Simulation summary

| Formula | System | Functional | Remark | Result |
|---|---|---|---|---|
| InGaZnO₄ (amorphous, quench rate = 3 K/ps) | O atom (bonded to 1 In, 1 Ga and 1 Zn; 2.74 Å from the defect) at an O vacancy (charge 0; the missing O was bonded to 2 Ga and 1 Zn; nearest metals Ga at 1.4 Å, Zn at 1.4 Å, Ga at 2.1 Å, Zn at 3.5 Å and Zn at 3.6 Å) | LAK on r2SCAN geometries | such values missed their lab check; a learned potential made the glass | NQCC C_Q for ¹⁷O 4.96 MHz |
| amorphous oxide with a metal composition of In:Ga:Zn = 4:1:1 | In atom (bonded to 5 O at 2.05 to 2.30 Å), pristine, quenched model 4 | r2SCAN with semicore states | such values missed their lab check, which had only other elements; a learned potential made the glass; the sign means little, as η is near 1 | ¹¹⁵In C_Q 314 MHz |